{"compound": "orthorhombic RbSiH5", "space_group": "Ima2, #46", "method": "DFT (r2SCAN)", "DOS effective mass md* of the conduction band [m₀]": 0.49, "electron effective density of states (Nc) at 300 K [cm⁻³]": 8.5e+18, "energy separation between the two lowest conduction bands [eV]": 1.91, "mh [m₀]": 1.3, "valence band DOS mass [m₀]": 2.1, "NV (300 K) [cm⁻³]": 7.4e+19}
{"compound": "CsUS3", "space_group": "P63/mmc", "method": "r2SCAN+rVV10", "DOS effective mass md* of the conduction band [m₀]": 20, "electron effective density of states (Nc) at 300 K [cm⁻³]": 2.2e+21, "energy of the next same-spin conduction band above the lowest conduction band [eV]": 0.30, "valence band DOS mass [m₀]": 19, "NV (300 K) [cm⁻³]": 2.1e+21, "separation of the two highest valence bands in the VBM spin channel [eV]": 0.11}
{"compound": "La2Au2Zn3", "space_group": "C2/m", "method": "DFT (r2SCAN)", "average partial charge on lanthanum by Bader partitioning [e]": 1.48, "average partial charge on gold by Bader partitioning [e]": -1.25, "average partial charge on zinc by Bader partitioning [e]": -0.16}
{"compound": "tetragonal NbRuPtGa", "space_group": "I-4m2, #119", "method": "DFT (r2SCAN)", "ρλ along the worst axis [×10⁻¹⁶ Ω m²]": 88.0}
{"compound": "Heusler ScPd2In", "space_group": "Fm-3m, #225", "method": "DFT (r2SCAN)", "modulus of rigidity (G) [GPa]": 44.0, "elastic modulus [GPa]": 119, "Poisson's ratio ν": 0.35, "crystallographic density Dx [g/cm^3]": 8.88, "bulk modulus −V(∂P/∂V) [GPa]": 133, "elastic anisotropy (universal index)": 1.3}
{"compound": "monoclinic Pd6AuIn2", "space_group": "C2/m, #12", "method": "DFT (r2SCAN)", "In 5p orbital occupancy per atom": 2.0, "DOS-weighted average of E − EF over occupied In 5p states [eV]": -3.69}
{"compound": "tetragonal Rh2ZnSn2", "space_group": "P4/mbm, #127", "method": "DFT (r2SCAN)", "real dielectric function ε1(633 nm)": -0.37, "absorptive part ε2 of the complex permittivity for 633 nm light": 18}
{"compound": "rhombohedral Y3Fe7B2", "space_group": "R-3m, #166", "method": "DFT (r2SCAN)", "magnetization M [Bohr magnetons per atom]": 0.00}
{"compound": "tetragonal CuAuGa2S4", "space_group": "I-4, #82", "method": "DFT (r2SCAN)", "theoretical minimum direct band gap [eV]": 0.81, "bandgap calculated with spin–orbit coupling (SOC) [eV]": 0.77}
{"compound": "cubic ScNiRuAl", "space_group": "F-43m, #216", "method": "DFT (r2SCAN)", "interband part of Im ε(ω) at a photon energy of 0.5 eV": 107, "interband part of Im ε(ω) at a photon energy of 0.75 eV": 76, "interband part of Im ε(ω) at a photon energy of 1 eV": 43, "interband part of Im ε(ω) at a photon energy of 1.25 eV": 26, "interband part of Im ε(ω) at a photon energy of 1.5 eV": 15, "interband part of Im ε(ω) at a photon energy of 2 eV": 13}
{"compound": "monoclinic Hf2TiNi2Pt2As4", "space_group": "Pm, #6", "method": "DFT (r2SCAN)", "Pt 5d orbital occupancy per atom": 8.8, "DOS-weighted average of E − EF over occupied Pt 5d states [eV]": -4.19, "As 4s orbital occupancy per atom": 1.6, "DOS-weighted average of E − EF over occupied As 4s states [eV]": -12.31, "As 4p orbital occupancy per atom": 3.8, "DOS-weighted average of E − EF over occupied As 4p states [eV]": -4.59}
{"compound": "monoclinic C8H6Cl2Cu2N4", "space_group": "P21/c, #14", "method": "r2SCAN+rVV10", "b-axis hole effective mass [m₀]": 10, "mh* (∥ c) [m₀]": 13, "hole effective mass perpendicular to the bc plane [m₀]": 30}
{"compound": "triclinic C10H11NOS", "space_group": "P-1, #2", "method": "r2SCAN+rVV10", "C–H nearest-neighbor distance [Å]": 1.08, "C–O nearest-neighbor distance [Å]": 1.23, "C–N nearest-neighbor distance [Å]": 1.35, "minimum C–C interatomic distance [Å]": 1.37, "C–S nearest-neighbor distance [Å]": 1.72}
{"compound": "tetragonal PbAtF", "space_group": "P4/nmm, #129", "method": "r2SCAN shifted to the HSE06 gap+SOC", "theoretical absorption onset energy minus bandgap [eV]": 0.43, "direct absorption onset at α = 10 μm⁻¹ [eV]": 2.59, "optical absorption coefficient for vertical transitions at a wavelength of 589 nm [per μm]": 3.4, "maximum theoretical PV efficiency for a 0.5-micrometer-thick absorber (direct absorption only) [%]": 21.3}
{"compound": "tetragonal AgAu14Sn", "space_group": "P4/mmm, #123", "method": "DFT (r2SCAN)", "plasma energy [eV]": 6.76, "square root of the mean-square Fermi velocity [×10⁵ m/s]": 10.3, "ρ0 × λ [×10⁻¹⁶ Ω m²]": 11.6, "plasma frequency along the direction where it is lowest [eV]": 6.74, "ωp,max [eV]": 6.77, "resistivity × MFP along the best axis [×10⁻¹⁶ Ω m²]": 11.3}
{"compound": "tetragonal Hf2MoAu", "space_group": "P4/mmm, #123", "method": "DFT (r2SCAN)", "real dielectric function ε1(633 nm)": 3.5, "absorptive part ε2 of the complex permittivity for 633 nm light": 17}